| formula | symmetry | case | theory | remark | ionization energy [eV] | observed |
|---|---|---|---|---|---|---|
| Sc2SeTe2 | - | freestanding sheet | DFT-PBEsol | doubtful | 5.33 | - |
| alpha-lithium aluminium oxide | - | (11-20)-oriented surface, slab thickness = 4.2 Å | HSE06@PBE | - | 6.59 | - |
| antifluorite dimagnesium germanide | Fm-3m | (111)-oriented surface, slab thickness = 18.4 Å | HSE06+D3(BJ) | - | 3.48 | - |
| KNa2SbS4 | I-42m | (001)-oriented surface, slab thickness = 7.8 Å | DFT-PBE | - | 5.98 | - |
| Al5InAs6 | Cm | (010)-oriented surface, slab thickness = 6.1 Å | DFT-PBE | - | 5.30 | - |
| beta-Si3N4 | P63/m | (0001) surface, 7.3 Å film | SCAN | - | 6.04 | - |
| Ge2SSe | - | freestanding sheet | DFT-PBEsol | - | 4.37 | - |
| scandium orthoaluminate | C2/m | (001)-oriented surface, slab thickness = 6.4 Å | RPBE | - | 6.02 | - |
| Ge3N4 | - | (0001) film, about 8 Å thick, with As for the outermost N | DFT-PBE | - | 5.50 | - |
| W4Se7S | R3m | freestanding sheet, 2 monolayers | r²SCAN+D3(BJ) | doubtful | 5.07 | - |
| alpha-quartz silicon(IV) oxide | P3221 | (0001)-oriented surface, slab thickness = 7.3 Å | PW91 | - | 8.30 | SiO2 (amorphous): ionisation energy = 9.4 eV |
| Bi4S3Te3 | Cm | (010)-oriented surface, slab thickness = 6.3 Å | RPBE+D3 | doubtful: the cell's symmetry or starting geometry may have kept it from a lower structure | 4.83 | - |
| InGaSe2 | R3m | sheet, 1 layer | PBE+D3(BJ) | doubtful | 5.84 | - |
| rock-salt cadmium monoxide | - | (001)-oriented surface, slab thickness = 9.4 Å | r²SCAN+D3(BJ) | - | 4.98 | - |
| Cd2SeTe | P3m1 | (11-20) surface, 4.5 Å film | DFT-PBE | - | 5.71 | - |
| copper monoiodide | P3m1 | freestanding sheet, number of layers: 1 | DFT-HSE06 | - | 5.60 | CuI (F-43m): ionisation energy = 6 eV (photoemission threshold) |
| indium(II) telluride | R3m | freestanding sheet, 3 monolayers | r²SCAN+D3(BJ) | doubtful | 5.12 | - |
| SnGeO4 | P-421m | (001)-oriented surface, slab thickness = 18.3 Å | DFT-r2SCAN | - | 6.07 | - |
| MoSeTe | Cm | freestanding sheet, number of layers: 1 | HSE06@PBE | doubtful | 4.87 | - |
| SiS2 | - | (110) film, about 10 Å thick, with O for the outermost S | DFT-PBE | - | 7.48 | - |
| MgZnO2 | P4/mmm | (110)-oriented surface, slab thickness = 4.3 Å | DFT-PBE | - | 4.66 | - |
| rock-salt zinc monoxide | Fm-3m | (110)-oriented surface, slab thickness = 9.1 Å | DFT-r2SCAN | - | 5.26 | ZnO (P63mc): ionisation energy = 7.3 eV (n-type, depends on adsorbed gases) |
| NaBiCl4 | - | sheet | DFT-PBEsol | - | 7.51 | - |
| wurtzite cadmium(II) telluride | - | (11-20)-oriented surface, slab thickness = 9.2 Å | r²SCAN+D4 | - | 5.65 | CdTe (F-43m): ionisation energy = 5.8 eV |
| SiGeO4 | I41md | (110) surface, 8.6 Å film | DFT-r2SCAN | - | 8.89 | - |
| CdMnCl4 | C2/m | freestanding sheet, 2 monolayers | DFT (LDA) | - | 6.48 | - |
| InGa2Al3Te6 | - | zinc incorporated on the gallium sublattice in a sheet, sublattice concentration 1/6 | DFT-r2SCAN | doubtful | 5.05 | - |
| rock-salt lead monotelluride | Fm-3m | (110)-oriented surface, slab thickness = 9.3 Å | HSE06@PBE | - | 5.09 | PbTe (Fm-3m): ionisation energy = 4.9 eV (photoemission threshold) |
| AlBN2 | - | sheet | revPBE | - | 5.50 | - |
| SnS2 | - | Se substituting for S in a sheet, 1 in 24 | DFT-PBE | - | 6.73 | - |
| hafnium zirconate | P21/m | (010)-oriented surface, slab thickness = 7.2 Å | HSE06@PBE | - | 7.17 | - |
| Na2CdCl4 | Pbam | (010)-oriented surface, slab thickness = 11.8 Å | BLYP | - | 7.14 | - |